First-principles data

isolated Cu atom adsorbed at the B-type ledge of Ir(111) (triangular microfacet geometry) by r2SCAN+rVV10 (remark: the program warned about an electronic state) -> ΔE(terrace → step foot) -0.694 eV